## tetragonal AgAsCu2Te4 (I-42m)
DFT (r2SCAN) results
remark: without LO-TO splitting
highest optical phonon frequency at Γ: 195 cm^-1

## trigonal AlBGa2Sb4 (P3m1)
DFT-PBEsol results
lowest zone-center optical phonon frequency (negative if imaginary): 35.40 cm^-1

## orthorhombic CGe3PbSi3 (Pmm2)
PET-MAD-S 1.6 (machine-learned potential) results
V/N: 20.4 Å³ per atom

## orthorhombic Pb3Pt4SiTi4 (Amm2)
rev-vdW-DF2 results
remark: doubtful: it includes the strain energy of another functional's geometry
ΔE_f: -0.53 eV per atom

## cubic Ge3P4 (Fd-3m)
DFT (r2SCAN) results
cell length a: 10.26 Å
calculated density: 4.208 g cm⁻³
mean NN distance: 2.406 Å
average distance between Ge and its 4 nearest neighbours: 2.444 Å

## AgPtCuAl (Pmmm)
EAM (force field) results
remark: doubtful: it relaxed to a cell whose proportions differ from the given one's by over 8%
polycrystalline shear modulus in the Voigt-Reuss-Hill approximation: 52.47 GPa
Hill-averaged Young's modulus: 140.2 GPa
Poisson's ratio (Voigt–Reuss–Hill average): 0.336
longitudinal sound speed in the polycrystalline material: 4.356 km s⁻¹
shear sound speed (polycrystalline): 2.167 km s⁻¹
Debye temperature (elastic): 296.1 K

## tetragonal IrMg2Si2 (P4/mbm)
PET-OMAD-S (machine-learned potential) results
ΔE_f: -0.46 eV per atom

## rhombohedral S2Se2Te3Zn7 (R3m)
hybrid DFT (HSE06) results
average electron effective mass: 0.16 m_0